With LDA, we obtain for cubic ZrC a density of states within about 0.2 eV of the Fermi energy of 0.151 states/eV per atom, a Fermi velocity averaged over the Fermi surface of 5.625 10⁵ m/s, an isotropic shear modulus μ (Hill approximation) of 179.7 GPa, an isotropic Young's modulus in the Voigt–Reuss–Hill (VRH) scheme of 434.6 GPa, an elastic constant C11 of 528.9 GPa and an elastic constant C12 of 109.2 GPa. Experimentally, it has a shear modulus of 178 GPa (B1, 300 K), a Young's modulus of 400 GPa (298 K), a C11 of 472 GPa (rock salt, single crystal) and a C12 of 98.7 GPa (rock salt, single crystal).